compound	space group	theory	result
Ag2 F9 Fr3	P-3m1	HSE06 hybrid DFT	theoretical least direct gap 2.91 eV; theoretical band gap with spin-orbit coupling 2.89 eV
KNaUBr6	P-31c	r2SCAN+U	electron mass (in the ab plane) 29 m_e
Ti2CoRhSb2	Pm	HSE06 hybrid DFT	theoretical least direct gap 1.22 eV; theoretical band gap with spin-orbit coupling 1.06 eV; theoretical least direct gap with spin-orbit coupling 1.19 eV
Bi4CuTe7	P-3m1	r2SCAN+rVV10	unscreened plasma energy of free electrons 1.60 eV; least unscreened plasma energy over polarisations 0.91 eV; lowest plasmon 16.53 eV; sunlight absorbed by an opaque piece 42 %; daylight through a 10 nm film 9 %; width of hyperbolic range 0.00 eV